First-principles data

Ti3Ga on SiGe(001) was studied in r2SCAN with HSE06 band edges (remark: this method failed its lab check), where its n-type Schottky barrier height equals 0.60 eV and its p-type Schottky barrier height equals 0.44 eV.

orthorhombic BaMgF4(010) on tetragonal CuAlTe2(110) was studied in r2SCAN+rVV10 with HSE06 band edges, where its valence band offset Ev(film) − Ev(substrate) equals -6.06 eV and its conduction band offset Ec(film) − Ec(substrate) equals 1.30 eV.

Within r2SCAN+rVV10 with HSE06 band edges, a vertical HfS3/WSi2N4 heterostructure of monolayers is found to have a conduction band offset Ec(top layer) − Ec(bottom layer) of -1.661 eV.

the SiTe2 homobilayer was studied in r2SCAN+rVV10 (remark: this method failed a lab check: work of separation), where its work of adhesion (Wad) equals 0.297 J/m^2.

Within r2SCAN+rVV10, the tetragonal V8N(100)/tetragonal NdOCl(001) interface (remark: this method failed a lab check: work of separation) is found to have an ideal work of separation (W_sep) of 1.10 J/m^2.

Within r2SCAN+rVV10, R3m MoS2(0001) on Pnma YScO3(110) is found to have an ideal work of separation (W_sep) of 0.40 J/m^2, a minimum interfacial distance of 3.01 Å and a dipole potential step across the interface of 0.37 eV.

Pm-3n W(110) on Pm-3m NiAl(110) was studied in r2SCAN+rVV10, where its ideal work of separation (W_sep) equals 4.24 J/m^2, its minimum interfacial distance equals 2.42 Å and its ΔΦ (film relative to the substrate) equals -0.21 eV.

Within r2SCAN+rVV10, a film of Pb(111) on NbO(110) (niobium monoxide type) is found to have a separation work of 1.79 J/m^2, a work of adhesion Wad (at most 2γ_metal) of 0.93 J/m^2, a θc of 0 deg and an interfacial separation of 2.12 Å.

Ir(001) on In2O3(110) (bixbyite structure) was studied in r2SCAN+rVV10 (remark: this method failed a lab check: a work of adhesion's change between two substrates), where its separation work equals 2.25 J/m^2, its work of adhesion Wad (at most 2γ_metal) equals 2.25 J/m^2 and its θc equals 112 deg.

Within r2SCAN with HSE06 band edges, the Ni3Sn4/GaSb(001) interface (remark: this method failed its lab check) is found to have an n-type Schottky barrier height of 0.41 eV and a p-type Schottky barrier height of 0.13 eV.

orthorhombic ZrPtGe(100)/cubic RbI(110) was studied in r2SCAN+rVV10 with HSE06 band edges (remark: this method failed a lab check: a barrier's change between two metals on one substrate), where its n-type Schottky barrier height equals 0.81 eV and its p-type Schottky barrier height equals 3.80 eV.

Within r2SCAN+rVV10, the monoclinic MoO2(10-1)/tetragonal MgH2(100) interface (remark: this method failed a lab check: work of separation) is found to have an ideal work of separation (W_sep) of 2.23 J/m^2.

Within r2SCAN+rVV10 with HSE06 band edges, P63mc CdS(10-10) on I-42m Ag2ZnSnS4(103) is found to have a valence band offset Ev(film) − Ev(substrate) of -0.72 eV and a conduction band offset Ec(film) − Ec(substrate) of 0.15 eV.

Within r2SCAN+rVV10, the hexagonal WC(10-10)/tetragonal Cu2ZnSiTe4(001) interface is found to have a minimum interfacial distance of 2.06 Å and a dipole potential step across the interface of 0.98 eV.

Within r2SCAN+rVV10, P21212 Pd7Se4(010) on P63/mmc Ru(0001) is found to have an ideal work of separation (W_sep) of 3.00 J/m^2, a minimum interfacial distance of 2.41 Å and a ΔΦ (film relative to the substrate) of 0.05 eV.

Within a dielectric-dependent hybrid + SOC, the CaSnO3–LaGaO3 heterointerface (substrate: LSAT(001)) (remark: this method failed a lab check: barrier for electrons) is found to have a conduction band offset Ec(second layer) − Ec(first layer) of 1.272 eV.

Within r2SCAN+rVV10, W(110) on LiYF4(112) (scheelite structure) is found to have an interfacial separation of 2.04 Å.

the orthorhombic CaZrO3(010)/cubic Cu(100) interface was studied in r2SCAN+rVV10 (remark: this method missed its lab check), where its out-of-plane static dielectric constant of the film material (bulk value) equals 49.4 and its bulk high-frequency dielectric constant of the film material along the film normal equals 4.23.

Cmcm Hf3AlN(010) on Cmcm NbB(001) was studied in r2SCAN+rVV10, where its ideal work of separation (W_sep) equals 5.23 J/m^2, its minimum interfacial distance equals 2.23 Å and its ΔΦ (film relative to the substrate) equals 0.89 eV.

the orthorhombic ZrSi(001)/hexagonal NbSe2(0001) interface was studied in r2SCAN+rVV10, where its ideal work of separation (W_sep) equals 1.52 J/m^2, its minimum interfacial distance equals 2.52 Å and its ΔΦ (film relative to the substrate) equals -2.14 eV.

Within r2SCAN with HSE06 band edges, the V3Pt/c-BN(001) interface (remark: this method failed its lab check) is found to have an n-type Schottky barrier height of 3.39 eV and a p-type Schottky barrier height of 2.39 eV.

Within r2SCAN+rVV10, the hexagonal C(0001)/tetragonal La2Pd2O5(100) interface (remark: this method failed a lab check: work of separation) is found to have an ideal work of separation (W_sep) of 0.36 J/m^2.

Within r2SCAN+rVV10, the rhombohedral Bi(0001)/rhombohedral Sr3P2O8(0001) interface is found to have a minimum interfacial distance of 3.56 Å and a dipole potential step across the interface of 0.64 eV.

Within r2SCAN+rVV10 with HSE06 band edges, rhombohedral GaGeTe(0001) on monoclinic Ba3As14(011) is found to have a valence band offset Ev(film) − Ev(substrate) of 0.41 eV and a conduction band offset Ec(film) − Ec(substrate) of -0.55 eV.